Formula  Case  Method  Remark  Result
entrance-channel complex of the gas-phase RhCl(PF3) + HI → RhHClI(PF3) oxidative addition  triplet  ωB97X-D3(BJ)  -  I-H distance (bond that the reaction breaks) 1.61 Å; I-H Mayer bond order (bond that the reaction breaks) 0.95; Rh-I distance (bond that the reaction forms) 2.77 Å; Rh-I Mayer bond order (bond that the reaction forms) 0.47; Rh-H distance (bond that the reaction forms) 3.14 Å; Rh-H Mayer bond order (bond that the reaction forms) 0.00
gas-phase oxidative addition of HI to Ru(C6H6) to form RuH(C6H6)I  -  ωB97X-D3(BJ)  -  I-H distance (broken bond, in the product) 2.91 Å; I-H Mayer bond order (broken bond, in the product) 0.03; Ru-I distance (new bond in the product) 2.56 Å; Ru-I Mayer bond order (new bond in the product) 1.02; Ru-H distance (new bond in the product) 1.60 Å; Ru-H Mayer bond order (new bond in the product) 0.91
gas-phase oxidative addition MoCp(CO)(NO) + HI → MoHCpI(CO)(NO)  -  ωB97X-D3(BJ)  -  I-H distance (reacting bond in the second reactant) 1.61 Å; I-H Mayer bond order (reacting bond in the second reactant) 0.99; Hirshfeld charge on the I in the second reactant -0.06 e
gas-phase oxidative addition Ir(EtCp) + HI → IrH(EtCp)I  -  ωB97X-D3(BJ)  -  I-H distance (broken bond, in the product) 2.94 Å; I-H Mayer bond order (broken bond, in the product) 0.00; Ir-I distance (new bond in the product) 2.55 Å; Ir-I Mayer bond order (new bond in the product) 0.97; Ir-H distance (new bond in the product) 1.60 Å; Ir-H Mayer bond order (new bond in the product) 0.93
TS of the oxidative addition RhCl(CO)(g) + HI(g) → RhHClI(CO)(g)  singlet path  ωB97X-D3(BJ)  -  I-H distance (breaking bond) 1.65 Å; I-H Mayer bond order (breaking bond) 0.85; Rh-I distance (forming bond) 2.57 Å; Rh-I Mayer bond order (forming bond) 0.76; Rh-H distance (forming bond) 2.27 Å; Rh-H Mayer bond order (forming bond) 0.12
transition state of the gas-phase oxidative addition Ru(tmm)(CO)2 + HI → RuH(tmm)I(CO)2  singlet path; tmm: trimethylenemethane  ωB97X-D3(BJ)  -  I-H distance (breaking bond) 1.62 Å; I-H Mayer bond order (breaking bond) 0.88; Ru-I distance (forming bond) 2.83 Å; Ru-I Mayer bond order (forming bond) 0.42; Ru-H distance (forming bond) 2.44 Å; Ru-H Mayer bond order (forming bond) 0.07
gaseous HI⁻  doublet, in loosely held pieces, anion of: hydrogen iodide  ωB97X-D3(BJ)  -  I-H distance 2.380 Å
oxidative-addition channel of the gas-phase Ir(acac)(CO)2 + HI reaction leading to IrH(acac)I(CO)2  acac: acetylacetonate  ωB97X-D3(BJ)  the path may end in a higher isomer of the product  I-H distance (broken bond, in the product) 4.31 Å; I-H Mayer bond order (broken bond, in the product) 0.14; Ir-I distance (new bond in the product) 2.72 Å; Ir-I Mayer bond order (new bond in the product) 0.60; Ir-H distance (new bond in the product) 1.59 Å; Ir-H Mayer bond order (new bond in the product) 0.79